Simulation summary

r2SCAN+rVV10 gives ClF3 precursor or reactant on an unpassivated monoclinic HfO2(001) surface (coverage 0.95 per nm², reacted: split into FCl (on O) and 2 × F (on Hf), 2 Cl-F bonds opened) (remark: not checked against measurements; the surface is metastable, as it has a lower form) a reactive adsorption energy from the gas (negative if exothermic) of -5.56 eV.
LAK on r2SCAN geometries gives an O atom (bonded to 1 In, 1 Ga and 1 Zn; 3.32 Å from the defect) at an O vacancy holding one H (charge -1; as H on metal; the missing O was bonded to 1 In and 2 Ga; nearest metals In at 1.8 Å, Ga at 1.8 Å, Ga at 2.4 Å, Ga at 3.2 Å and Ga at 3.3 Å) in amorphous In-Ga-Zn oxide (In:Ga:Zn = 1:4:1) (remark: such values missed their lab check; a learned potential made the glass; metals trap two of the electrons, and in HSE06 such forms are almost never as stable as charge +1) a quadrupole coupling C_Q of ¹⁷O of 4.79 MHz.
r2SCAN+rVV10 gives ruthenocene adsorbed on bare RuAl (110) (non-dissociative adsorption, θ = 1.00 nm⁻²) (remark: partly dissociated, with a bond stretched by over 18%; at best metastable, as a reacted form is lower in r2SCAN+rVV10) a deformation energy of the surface of 0.49 eV, a deformation energy of the adsorbate of 6.57 eV, an interaction energy of the deformed adsorbate and surface of -8.91 eV and a nonlocal dispersion term of the adsorption energy of -0.99 eV.
DFT-LDA predicts that Sc-doped polar orthorhombic HfO2 (Pca2₁) with Sc on 6.25% of cation sites and charge-compensating vacancies on 1.56% of O sites (biaxially strained (-2%) (001) film, single Hf30Sc2O63 SQS, coherent polarization reversal by exchange of the polar and nonpolar spacer layers) (remark: not checked against measurements) has a switching barrier of 63.7 meV per formula unit, an energy of the reversed state relative to the start, with the dopants left in place of 18.6 meV per formula unit and a spontaneous polarization (half the charge switched along c) of 57.6 μC/cm².
B2GP-PLYP-D3(BJ)//ωB97X-D3(BJ) predicts that the gas-phase dissociative electron attachment e⁻ + MgCp(NEt2) → Mg(NEt2)⁻ + Cp (remark: not checked against measurements) has a thermochemical threshold energy at 0 K of 2.68 eV.
HSE predicts that P_S in zinc-blende ZnS (remark: not checked against measurements) has a highest stable charge of 1 e and a lowest stable charge of -1 e.
PBEsol ΔSCF on r2SCAN+rVV10 geometries predicts that a surface O atom (bonded to C and Si, and to Al of the adsorbate; 0.9 Å below the adsorbate-free surface's top heavy atom) beside reacted AlMe3 (split into C2H6Al (on O) and C2H6 (with CH3 from the slab, with no bond to the surface)) on (101) surface of α-cristobalite SiO2 with OCH3 at a coverage of 4.9 nm⁻² (coverage 0.61 × 10¹⁴ cm⁻²) (remark: its lab check passed, but had no case like this; other products may be lower) has a core-level O 1s binding energy (from the vacuum level of the adsorbate-free surface, calibrated to one measured line) of 538.29 eV and a core-level O 1s binding-energy shift (relative to the substrate's own line) of 1.43 eV.
CCSD(T)//ωB97X-D3(BJ) predicts that gaseous ZrCl4(C2H4) (name: tetrachloro(ethylene)zirconium) (remark: not checked against measurements) has a vertical ionization energy of 11.01 eV, a vertical electron affinity of 1.08 eV, an adiabatic electron affinity of 2.02 eV and an anion vertical detachment energy of 3.21 eV.
HSE06 ΔSCF gives an In atom (bonded to 4 O at 2.05 to 2.07 Å; 3.0 Å from the defect's centre; 5.4 Å into the amorphous InGa3Zn2O8 from the other interface) at an O vacancy with added 2 H (charge +4; 6.2 Å into the amorphous InGa3Zn2O8 from the interface) in a stack of amorphous HfO2 on amorphous InGa3Zn2O8 (remark: atoms' shifts narrowly missed their lab check; one small model of the interface; includes a wider rearrangement of the stack; atoms move off their sites; the passivant doesn't stay bonded at the defect) a core-level In 3d binding-energy shift (relative to the mean line inside the amorphous InGa3Zn2O8 without the defect) of 1.05 eV.
HSE gives Zn on Y's site in cubic Y2O3 (space group Ia-3) (charge +1, spin 1, on the Y site with 6 O at a mean 2.28 Å, about C2 symmetry, nucleus: O with 1 Zn at 2.17 Å and 3 Y at 2.32 to 2.38 Å, 2.94 Å from the atom with the most spin, mean of 2 alike) (remark: a lower, rearranged state exists) a net p spin on the atom (in its PAW sphere) of 0.069 electrons.
r²SCAN predicts that intergranular diffusion of C along the Σ5 (001) twist grain boundary of fcc Cu (remark: this method missed its lab check; may depend on the cell's width) has an activation energy including any defect formation (along [-130]) of 0.69 eV, an activation energy in the easiest direction minus the bulk's of -0.47 eV and an activation energy in the easiest direction minus the bulk's, plus the segregation energy of -1.34 eV.
LAK on r2SCAN geometries predicts that an O atom (bonded to 2 In and 1 Ga; 2.90 Å from the defect) at interstitial H (charge +1; as a hydroxyl; nearest metals Ga at 2.2 Å, Ga at 2.4 Å, Ga at 2.5 Å, In at 2.9 Å and Ga at 3.3 Å) in a-In-Ga-O (cation ratio In:Ga = 1:2) (remark: such values missed their lab check; a learned potential made the glass) has a quadrupole coupling C_Q of ¹⁷O of 5.57 MHz.
HSE predicts that interstitial H near the interface of amorphous Al2O3 on amorphous Si3N4 (0.5 Å into the amorphous Al2O3 from interface 2, bonded to 1 O at charge +1, bonded to 2 Al at charge -1) (remark: one site in one model; its depth differs with its charge) has a net spin moment (charge state +1) of 0.00 μB, a length of the H atom's shortest bond, to O (charge state +1) of 0.974 Å and an intrinsic atomic orbital (IAO) charge of the H atom (charge state +1) of 0.39 e.
ωB97M-V/SMD//B3LYP-D4 gives the cleavage by OH⁻ with N(CH3)4⁺ of the Si–O bond of Si(NH2)3–OSiH3, a silicon oxynitride cluster, in aqueous medium (associative mechanism, 3 additional explicit waters, preformed etchant complex at 1 mol/L) (remark: this method missed its lab check) a Gibbs energy of the reactant complex relative to the separated reactants (25 °C) of 19.9 kJ/mol, a Gibbs energy of the first transition state relative to the separated reactants (Si-O forms and H transfer, 25 °C) of 56.7 kJ/mol, a Gibbs energy of the intermediate relative to the separated reactants (adduct, 25 °C) of 20.9 kJ/mol, a Gibbs energy of the second transition state relative to the separated reactants (Si-O breaks, 25 °C) of 39.2 kJ/mol and a Gibbs energy of the product complex relative to the separated reactants (25 °C) of -9.3 kJ/mol.
PBEsol on HSE06 geometries gives Hf_Al–H_i in theta-Al2O3 (space group C2/m) (charge -1, spin 1/2, on the Al site with 6 O at a mean 1.93 Å, about Cs symmetry, nucleus: O with 3 Al at 1.86 to 1.94 Å and 1 Hf at 2.10 Å, 2.1 Å from the atom with the most spin) an isotropic ¹⁷O hyperfine coupling a of -59.1 MHz, an axial ¹⁷O hyperfine coupling b (A∥ = a + 2b) of -10.6 MHz, a quadrupole coupling eQVzz/h of ¹⁷O of 1.64 MHz and a net spin on the atom (in its Voronoi cell) of 0.090 electrons.
DD-PBE0 gives fluorine substituting for oxygen in amorphous indium gallium zinc oxide (In:Ga:Zn = 3:1:2) (on a fourfold-coordinated O site with Zn (1.96, 2.05 Å) and In (2.11, 2.31 Å) neighbors in the defect-free host) (remark: a learned potential made the glass; not checked against measurements; one site in one model) a Fermi level, counted upwards from the conduction band minimum, at which the ion takes two electrons and parts into a neutral O vacancy and a distant ion (charge +1) of 0.64 eV.